[r²SCAN] (100)-oriented Ta5Co surface [C2/m], 14.4 Å thick layer (remark: doubtful: the cells may be in different spin or electronic states, so their differences needn't come from the stated change): density of states within about 0.2 eV of the Fermi energy = 0.963 states/eV per atom
[BLYP] (100)-oriented Ti4Co surface [I4/m], 3.5 Å thick layer: density of states within about 0.2 eV of the Fermi energy = 1.316 states/eV per atom
[r²SCAN+rVV10] (110)-oriented LiNi2Si surface [Fm-3m], 3.9 Å thick layer: density of states within about 0.2 eV of the Fermi energy = 0.311 states/eV per atom
[WC] (0001)-oriented Au2In3 surface [P6_3/mmc], 19.9 Å thick layer (remark: doubtful): density of states within about 0.2 eV of the Fermi energy = 0.447 states/eV per atom